Simulation summary

At the r²SCAN level, tetragonal CuRh₂O₄ shows a volume-normalized absorption cross section of a small nanosphere in water (400–700 nm) of 10 μm²/μm³ and a volume-normalized absorption cross section of a small nanosphere in water (700–1350 nm) of 4.7 μm²/μm³. At the r²SCAN level, Ba₂NiPdZn₆ (space group Fm-3m) shows a volume-normalized absorption cross section of a small nanosphere in water (400–700 nm) of 15 μm²/μm³ and a volume-normalized absorption cross section of a small nanosphere in water (700–1350 nm) of 8.7 μm²/μm³. At the r²SCAN level, NbV₂Rh (space group P4₂/mmc) shows a volume-normalized absorption cross section of a small nanosphere in water (400–700 nm) of 10 μm²/μm³ and a volume-normalized absorption cross section of a small nanosphere in water (700–1350 nm) of 2.5 μm²/μm³. At the r²SCAN level, Y₂Pt₃GaGe₄ (space group P-4m2) shows a volume-normalized absorption cross section of a small nanosphere in water (400–700 nm) of 14 μm²/μm³ and a volume-normalized absorption cross section of a small nanosphere in water (700–1350 nm) of 5.9 μm²/μm³. At the r²SCAN level, ScMgAu₂Ga₂ (space group P-3m1) shows a volume-normalized absorption cross section of a small nanosphere in water (400–700 nm) of 17 μm²/μm³ and a volume-normalized absorption cross section of a small nanosphere in water (700–1350 nm) of 7.0 μm²/μm³. At the r²SCAN level, W3NiP4 (space group Pm) shows a volume-normalized absorption cross section of a small nanosphere in water (400–700 nm) of 11 μm²/μm³ and a volume-normalized absorption cross section of a small nanosphere in water (700–1350 nm) of 4.4 μm²/μm³. At the r²SCAN+rVV10 level, Ta₂RhSe₆ (space group C2/m) shows a volume-normalized absorption cross section of a small nanosphere in water (400–700 nm) of 9.9 μm²/μm³ and a volume-normalized absorption cross section of a small nanosphere in water (700–1350 nm) of 5.5 μm²/μm³. According to r²SCAN, Ca₃Cu₂In₃ (space group C2/m) has a volume-normalized absorption cross section of a small nanosphere in water (400–700 nm) of 27 μm²/μm³ and a volume-normalized absorption cross section of a small nanosphere in water (700–1350 nm) of 5.3 μm²/μm³. According to r²SCAN, PrTl (space group Pm-3m) has a volume-normalized absorption cross section of a small nanosphere in water (400–700 nm) of 17 μm²/μm³ and a volume-normalized absorption cross section of a small nanosphere in water (700–1350 nm) of 3.7 μm²/μm³. According to r²SCAN, Sc₂Ag₂Ga₃ (space group Cmcm) has a volume-normalized absorption cross section of a small nanosphere in water (400–700 nm) of 19 μm²/μm³ and a volume-normalized absorption cross section of a small nanosphere in water (700–1350 nm) of 5.9 μm²/μm³. At the r²SCAN level, AuSn₃As₂ (space group Immm) shows a volume-normalized absorption cross section of a small nanosphere in water (400–700 nm) of 7.7 μm²/μm³ and a volume-normalized absorption cross section of a small nanosphere in water (700–1350 nm) of 1.9 μm²/μm³. According to r²SCAN, Zr₃Fe₂Co (space group P4/mmm) has a volume-normalized absorption cross section of a small nanosphere in water (400–700 nm) of 12 μm²/μm³ and a volume-normalized absorption cross section of a small nanosphere in water (700–1350 nm) of 6.1 μm²/μm³. According to r²SCAN, SrMgZn (space group P4/nmm) has a volume-normalized absorption cross section of a small nanosphere in water (400–700 nm) of 34 μm²/μm³ and a volume-normalized absorption cross section of a small nanosphere in water (700–1350 nm) of 3.9 μm²/μm³. At the r²SCAN level, LaScRuSi₂ (space group I-4m2) shows a volume-normalized absorption cross section of a small nanosphere in water (400–700 nm) of 13 μm²/μm³ and a volume-normalized absorption cross section of a small nanosphere in water (700–1350 nm) of 4.6 μm²/μm³. At the r²SCAN level, LaIrSiP (space group P4/nmm) shows a volume-normalized absorption cross section of a small nanosphere in water (400–700 nm) of 10 μm²/μm³ and a volume-normalized absorption cross section of a small nanosphere in water (700–1350 nm) of 4.6 μm²/μm³. According to r²SCAN+rVV10, BiPt₂Te₃ (space group P-3m1) has a volume-normalized absorption cross section of a small nanosphere in water (400–700 nm) of 15 μm²/μm³ and a volume-normalized absorption cross section of a small nanosphere in water (700–1350 nm) of 4.9 μm²/μm³. According to r²SCAN, YPt₄Cu (space group F-43m) has a volume-normalized absorption cross section of a small nanosphere in water (400–700 nm) of 13 μm²/μm³ and a volume-normalized absorption cross section of a small nanosphere in water (700–1350 nm) of 4.8 μm²/μm³. At the r²SCAN level, Nb₄NiB (space group P4/mcc) shows a volume-normalized absorption cross section of a small nanosphere in water (400–700 nm) of 12 μm²/μm³ and a volume-normalized absorption cross section of a small nanosphere in water (700–1350 nm) of 3.4 μm²/μm³. According to r²SCAN, HfGa₂Al (space group I-4m2) has a volume-normalized absorption cross section of a small nanosphere in water (400–700 nm) of 6.6 μm²/μm³ and a volume-normalized absorption cross section of a small nanosphere in water (700–1350 nm) of 5.9 μm²/μm³. At the r²SCAN level, Zr₆InAl (space group Pm-3) shows a volume-normalized absorption cross section of a small nanosphere in water (400–700 nm) of 16 μm²/μm³ and a volume-normalized absorption cross section of a small nanosphere in water (700–1350 nm) of 4.1 μm²/μm³. According to r²SCAN, LaPt2Ga (space group Pnma) has a volume-normalized absorption cross section of a small nanosphere in water (400–700 nm) of 15 μm²/μm³ and a volume-normalized absorption cross section of a small nanosphere in water (700–1350 nm) of 5.3 μm²/μm³. At the r²SCAN level, Mg2Ag5In3 (space group C2/m) shows a volume-normalized absorption cross section of a small nanosphere in water (400–700 nm) of 10 μm²/μm³ and a volume-normalized absorption cross section of a small nanosphere in water (700–1350 nm) of 3.0 μm²/μm³. According to r²SCAN+rVV10, Ba₂Zn₂Bi₃ (space group Cmcm) has a volume-normalized absorption cross section of a small nanosphere in water (400–700 nm) of 13 μm²/μm³ and a volume-normalized absorption cross section of a small nanosphere in water (700–1350 nm) of 5.0 μm²/μm³. According to r²SCAN, ScZrSi₂ (space group Amm2) has a volume-normalized absorption cross section of a small nanosphere in water (400–700 nm) of 13 μm²/μm³ and a volume-normalized absorption cross section of a small nanosphere in water (700–1350 nm) of 6.1 μm²/μm³.